Computed values

a-InGaZnO4 surface, OH coverage 6.9 nm⁻², reaction O-AlMeCl* + H2O → O-AlCl(OH)* + CH4 (co-reactant's ligand exchange; following O-H* + AlMe2Cl → O-AlMeCl* + CH4; the grafted Al is bonded to one O and one OH of the surface), slab model with a 1.16 nm² lateral cell; transition-state theory on HSE06-D3(BJ)//r2SCAN+rVV10 (remark: r2SCAN+rVV10 missed its lab check on barriers; a higher saddle may lie on the way; one patch of a glass that a learned potential made; other bonds change too; the barrier may be largely the molecule's release from another site); log10 of the rate constant of crossing the barrier in s⁻¹ (from the adsorbed state, 300 °C) 1.8; log10 of the rate constant of crossing the barrier in s⁻¹ (from the adsorbed state, 400 °C) 3.4
amorphous SiO2 with 4.1×10¹⁴ OH/cm², MoCl5 adsorbed on a full inhibitor layer of HCOOH (bound by HCOOH + OH* → CHO2* + H2O; 4.1 per nm²), less one molecule per cell,, 1.45 nm² of surface per supercell; rev-vdW-DF2//r2SCAN+rVV10 (remark: not checked against measurements; one patch of a glass that a learned potential made; the slab has a lower form); molecular adsorption energy (negative if bound) -0.80 eV